Calculated properties

half-Heusler ScPtSb (F4̄3m), (110)-plane biaxial strain: -2% by r2SCAN -> density 9.592 g/cm³, mean distance to the nearest neighbour 2.708 Å, shortest distance from Sc to its first shell of neighbours 2.706 Å, longest distance from Sc to its first shell of neighbours 2.755 Å, strain normal to the (110) plane 1.570 %
1T-hafnium(IV) selenide (P3̄m1), under uniaxial strain of -1.6% in the [112̄0] direction by rev-vdW-DF2 -> energy relative to the unstrained cell 2.642 meV/atom, uniaxial stress, positive in tension -1.885 GPa
Mg2BeCd3Te6 (P3m1) by HSE06 -> calculated smallest direct gap 1.980 eV
HfZrSnN (P6̄m2) by LAK -> formation energy -1.0 eV/atom
InGa₂Te₂ (R3m) by PET-OMat-S (machine-learned potential) -> formation energy -0.2 eV/atom
BaScSn (P4/nmm) by HSE06 -> bulk modulus 34 GPa
NbW₂Si₆ (C222) by N12 -> density of states within about 0.2 eV of the Fermi level 0.256 states/eV per atom
RbCdGaBr6 (P312) by PET-OMAD-S (machine-learned potential) -> formation energy -1.1 eV/atom
LaHS2 (P21/m), -3% uniaxial strain along [100], other dimensions held by HISS -> calculated band gap 3.6 eV
Cd4Hg2S4TeSe (P1), +4.5% biaxial strain in the (001) plane by r2SCAN -> lattice constant a 7.725 Å, lattice constant b 7.727 Å, lattice constant c 7.273 Å, density 5.666 g/cm³, mean distance to the nearest neighbour 2.611 Å, shortest distance from Cd to its first shell of neighbours 2.560 Å
magnesium monosulfide (MgS) (F4̄3m) by PBEsol -> highest zone-centre vibration of the computed cell 340.8 cm⁻¹
Y₄Ti₄Pb₃Ge (I4mm) by HSE06 -> density of states within about 0.4 eV of the Fermi level 0.405 states/eV per atom, spin polarisation near the Fermi level -19.08 %, largest spin moment on one atom 0.962 μB